## a-In–Ga–Zn–O with cation ratio In:Ga:Zn = 2:1:2, O atom (of those within 4 Å) whose 1s level changes most at an O vacancy (charge 0)
r²SCAN with a full core hole results
remark: such values missed their lab check; a learned potential made the glass; some sites may ionize in a larger cell; some sites include a lasting rearrangement of the glass
shift of the centroid of the O K-edge absorption (relative to the same atom without the defect, mean over 27 sites): -0.01 eV
shift of the centroid of the O K-edge absorption (relative to the same atom without the defect, lowest of 27 sites): -0.40 eV
shift of the centroid of the O K-edge absorption (relative to the same atom without the defect, highest of 27 sites): 0.42 eV
scatter (1σ) of the shift of the centroid of the O K-edge absorption (over 27 sites): 0.18 eV
shift of the centroid of the O K-edge absorption (relative to the same atom without the defect, mean over the 5 sites where it's bonded to 2 In, 1 Ga and 1 Zn): -0.13 eV

## amorphous InGaZnO4, O atom (of those within 4 Å) whose 1s level changes most at an O vacancy (charge +2)
LAK with a full core hole on r²SCAN geometries results
remark: such values missed their lab check; a learned potential made the glass; some sites include a lasting rearrangement of the glass
shift of the centroid of the O K-edge absorption (relative to the same atom without the defect, mean over 71 sites): -0.11 eV
shift of the centroid of the O K-edge absorption (relative to the same atom without the defect, lowest of 71 sites): -0.77 eV
shift of the centroid of the O K-edge absorption (relative to the same atom without the defect, highest of 71 sites): 0.62 eV
scatter (1σ) of the shift of the centroid of the O K-edge absorption (over 71 sites): 0.28 eV
shift of the centroid of the O K-edge absorption (relative to the same atom without the defect, mean over the 5 sites where it's bonded to 2 In and 1 Ga): -0.21 eV